1. trigonal TlBiVI₆ in P312, #149: hybrid DFT (HSE06) sizes of the largest moments within atomic spheres (V) 2.69 μB
2. monoclinic Ca₂CeMoO₆ in P2₁/c, #14: r2SCAN+U other spins edge below the valence band top 1.93 eV, other spins edge above the conduction band bottom 0.17 eV
3. monoclinic CsW(PO₄)₂ in C2/m, #12: r2SCAN+U field gradient Vzz (P) -5.41 ×10²¹ V/m², field gradient's asymmetry (P) 0.08
4. monoclinic ZrTi₃Si₄ in Pm, #6: DFT (r2SCAN) shear modulus 101 GPa, Young's modulus 249 GPa, Poisson ratio 0.23, density 4.64 g/cm³, hydrostatic bulk modulus 151 GPa, universal anisotropy index 0.34